compound & symmetry & case & functional & E(ε) − E(0) [meV/atom] & average in-plane stress (tensile positive) [GPa] \\
\hline
GeBi6Te10 & R-3m & -2.4% biaxial strain in the (0001) plane & GFN1-xTB (tight binding) & 5.268 & -1.197 \\